Calculated properties

According to r2SCAN+rVV10, an isolated sheet of TaSnS3Se (No. 6) (1 layer) (remark: doubtful) has a work function Φ of 5.39 eV.